DFT results

- orthorhombic GaLaO₃, Nb incorporated on the La sublattice (NbLa), 1 of 8 replaced: DFT-PBEsol cell length a 5.495 angstrom, lattice constant b 7.718 angstrom, cell length c 5.488 angstrom, ⟨d⟩ from the doped site to its 8 NNs 2.407 angstrom, atomic volume change ΔΩ/Ω0 -0.860 %
- intermetallic Fe₂CoNi₂ (R3̄m): MEAM (force field) cell volume per atom 11.3 Å³ per atom
- Cs2PbF6 (P-3m1), (11-20) surface, 9.6 Å film: HSEsol calculated minimum direct band gap 5.559 eV
- In2SiS2Se (P-1), sheet, 1 layer: rVV10 (remark: doubtful) hole effective mass (harmonic mean over directions) 2.375 m0
- Cu₂GeHgSTe₃ (Cm): DFT-PBEsol E_form -0.14 eV per atom
- mercury phosphide HgP₂ (Pna2₁), (100) surface plane, t_film = 19.6 Å: HISS calculated minimum direct band gap 2.384 eV
- potassium bismuth sulfide KBiS₂ (P3̄m1), (112̄0) surface plane, t_film = 8.1 Å: DFT-HSE06 surface energy per unit area 0.28 J m⁻²
- Sc4C3 (I-43d): DFT-HSE06 hole effective mass (harmonic mean over directions) 0.196 m0, G_Hill 75.74 GPa, VRH Young's modulus 188.1 GPa, C11 232.4 GPa, C12 65.73 GPa, C44 71.06 GPa
- Sc4RuPd3 (P4/mmm), (110) surface, 4.5 Å film: DFT-HSE06 calculated bandgap energy 0.00 eV
- La5Ru3Ga2 (I213), Pb substituting for Ga, 1 in 8: PET-OMat-S (machine-learned potential) substitution energy 0.61 eV
- InAsS3, neutral S vacancy (next to 1 As and 2 In) in a sheet, 20-atom cell: DFT (LDA) (remark: doubtful) ionization potential (IP) 5.55 eV
- lead cadmium sulfide Pb₄CdS₅ (I4/m): PET-OMat-S (machine-learned potential) bulk modulus B0 54 GPa
- BaBr₂H₂O₇ (C2/c), neutral vacancy on the Br sublattice (VBr), supercell of 24 atoms: DFT-HSE06 calculated largest spacing between adjacent energy levels near the Fermi level 3.401 eV, calculated highest occupied to lowest unoccupied eigenvalue gap 3.401 eV, net magnetic moment of the simulation cell (spin only) 1 μ_B, highest spin moment of any atom 0.338 μ_B
- La₂O₇Sn₂ pyrochlore, Ta incorporated on the La sublattice (TaLa), 1 of 8 replaced: DFT-r2SCAN (remark: doubtful: the result may have an error that comes from the set-up or the analysis) ⟨d⟩ from the doped site to its 8 NNs 2.497 angstrom
- purple plague (Al₂Au), Sn incorporated on the Au sublattice (SnAu), 5% Sn substitution: DFT-PBEsol N(E) within ~0.4 eV of EF 0.282 states/eV per atom
- Ti3FeIr2 (P4/mmm), (110) surface, 4.1 Å film: DFT-PBEsol surface energy per unit area 2.38 J m⁻²